Simulation summary

Q: What does optB88-vdW give for tetragonal InTi2Hf [#123]?
A: The DOS near E_F (about ±0.2 eV) is 1.031 states/eV per atom.

Q: What does PET-OMat-S (machine-learned potential) give for monoclinic Bi3Al3Cd3SeS2 [#8]?
A: The polycrystalline shear modulus in the Voigt-Reuss-Hill approximation is 18.96 GPa, the VRH-averaged elastic modulus E is 48.98 GPa, the polycrystalline Poisson's ratio ν (Hill average) is 0.292, the longitudinal sound speed in the polycrystalline material is 3.457 km s⁻¹, the polycrystalline transverse sound velocity is 1.874 km s⁻¹ and the Debye temperature Θ_D from the average sound velocity is 199.4 K.

Task: estimate the HSE result for cubic RhAsSe [#198] ((111) biaxial strain, ε = +1.5%).
Answer: theoretical direct band gap 1.892 eV

Task: estimate the DFT-LDA result for orthorhombic ordered Ge0.75Si0.25O2 [#47].
Answer: theoretical direct band gap 2.327 eV

Task: estimate the SevenNet-l3i5 (machine-learned potential) result for triclinic PbB2ZrSO5 [#1].
Answer: polycrystalline transverse sound velocity 2.346 km s⁻¹ and Debye temperature Θ_D from the average sound velocity 319.4 K

Task: estimate the PET-OMat-S (machine-learned potential) result for monoclinic MnBaSO [#11].
Answer: atomic volume 21.5 Å³ per atom

Task: estimate the r2SCAN+SOC result for tetragonal TaSiP [#129].
Answer: DOS near E_F (about ±0.2 eV) 0.220 states/eV per atom

Task: estimate the DFT-LDA result for orthorhombic MgAs2 [#33] (remark: doubtful: it includes the strain energy of another functional's geometry).
Answer: ΔH_f -0.24 eV per atom

Q: What does PET-OMat-S (machine-learned potential) give for tetragonal Zn3BeS4 [#121]?
A: The Debye temperature Θ_D from the average sound velocity is 410.8 K.

Task: estimate the r²SCAN result for orthorhombic NbBiO4 [#36] ((001) biaxial strain, ε = +1%).
Answer: theoretical E_gap 2.70 eV
In the lab, unstrained NbBiO4 (phase not stated) shows a band gap of 2.6 eV.

Q: What does HSE give for RbNa2H3 [Immm]?
A: The theoretical E_gap is 4.06 eV.

Task: estimate the GGA-PBEsol result for orthorhombic Ti2Y2SiGe [#74].
Answer: ΔH_f -0.74 eV per atom

Task: estimate the HSE result for Pt3Ni2 [C2/m].
Answer: DOS near E_F (about ±0.2 eV) 0.376 states/eV per atom, spin polarization ratio near the Fermi energy -24.32 % and largest atomic spin magnetic moment 1.358 Bohr magnetons

Q: What does rVV10 give for trigonal TiP2O6F2 [#164] ((0001) biaxial strain, ε = -1.5%)?
A: The atomic volume is 12.9 Å³ per atom.

Q: What does GGA-PBEsol give for monoclinic SrAsPN4 [#9]?
A: The reciprocal of the direction-averaged inverse hole effective mass is 2.193 m_e, the polycrystalline shear modulus in the Voigt-Reuss-Hill approximation is 59.10 GPa, the VRH-averaged elastic modulus E is 147.8 GPa, the polycrystalline Poisson's ratio ν (Hill average) is 0.251 and the longitudinal sound speed in the polycrystalline material is 6.300 km s⁻¹.

Task: estimate the r2SCAN+rVV10 result for monoclinic Ni6VTiSc4 [#12].
Answer: atomic volume 14.6 Å³ per atom

Q: What does DD-r2SCANH give for monoclinic CdZn3Ca2Se2Te4 [#5]?
A: The theoretical E_gap is 2.28 eV.

Task: estimate the EAM (force field) result for tetragonal CoTa2 [#140] ((001)-plane biaxial strain: -3%, cell clamped out of plane).
Answer: softest optical mode frequency at q = 0 (negative if unstable) 60.96 cm⁻¹

Q: What does r2SCAN+rVV10 give for CoNiAgIr [Pmm2]?
A: The DOS near E_F (about ±0.2 eV) is 0.995 states/eV per atom, the ⟨v_F⟩ is 2.667 10⁵ m/s, the spin polarization ratio near the Fermi energy is -56.48 % and the largest atomic spin magnetic moment is 2.136 Bohr magnetons.

Task: estimate the r²SCAN result for IrPdSi [F-43m].
Answer: lattice parameter a 5.627 Å, density 12.18 g/cc and average distance from each atom to its closest neighbor 2.437 Å

Q: What does DFT-LDA give for rhombohedral Al2Ga3As2Sb3 [#160]?
A: The atomic volume is 25.6 Å³ per atom.

Task: estimate the GGA-PBEsol result for trigonal Ag2Pt3 [#164].
Answer: ρ(300 K) 8.4 μΩ cm

Task: estimate the GGA-PBEsol result for tetragonal OsLaGe3 [#107].
Answer: DOS near E_F (about ±0.2 eV) 0.382 states/eV per atom, ħω_p (directional average) 3.770 eV, in-plane Drude plasma frequency 3.305 eV, Drude plasma frequency for light polarized along c 4.560 eV, ⟨ρλ⟩ (orientational average) 18.97 10⁻¹⁶ Ω m² and resistivity–mean free path product in the basal plane 24.43 10⁻¹⁶ Ω m²

Q: What does r²SCAN give for orthorhombic CrTaNb [#74]?
A: The softest optical mode frequency at q = 0 (negative if unstable) is 98.29 cm⁻¹.